Calculated properties

a 6-layer WSe₂ stack with AbA CaC AbA BcB CaC AbA stacking (anion positions in capital letters, lowest atomic plane first) was studied in DFT (LDA) (remark: not checked against measurements), where its out-of-plane distance between the interfacial atomic planes of layers 1 and 2 from the bottom equals 3.078 angstrom, its out-of-plane distance between the interfacial atomic planes of layers 2 and 3 from the bottom equals 3.086 angstrom, its out-of-plane distance between the interfacial atomic planes of layers 3 and 4 from the bottom equals 3.087 angstrom, its out-of-plane distance between the interfacial atomic planes of layers 4 and 5 from the bottom equals 3.085 angstrom and its out-of-plane distance between the interfacial atomic planes of layers 5 and 6 from the bottom equals 3.077 angstrom.

a 6-layer stack of BN in Ab Ca Bc Ca Ab Bc stacking (anion positions in capital letters, lowest atomic plane first) was studied in DFT (LDA) (remark: not checked against measurements), where its out-of-plane distance between the interfacial atomic planes of layers 1 and 2 from the bottom equals 3.228 angstrom, its out-of-plane distance between the interfacial atomic planes of layers 2 and 3 from the bottom equals 3.229 angstrom, its out-of-plane distance between the interfacial atomic planes of layers 3 and 4 from the bottom equals 3.229 angstrom, its out-of-plane distance between the interfacial atomic planes of layers 4 and 5 from the bottom equals 3.233 angstrom and its out-of-plane distance between the interfacial atomic planes of layers 5 and 6 from the bottom equals 3.228 angstrom.

Within r²SCAN+rVV10, a 4-layer GaS stack with AbbA BaaB AbbA BaaB stacking (anion positions in capital letters, lowest atomic plane first) is found to have an out-of-plane distance between the interfacial atomic planes of layers 1 and 2 from the bottom of 3.203 angstrom, an out-of-plane distance between the interfacial atomic planes of layers 2 and 3 from the bottom of 3.197 angstrom and an out-of-plane distance between the interfacial atomic planes of layers 3 and 4 from the bottom of 3.203 angstrom.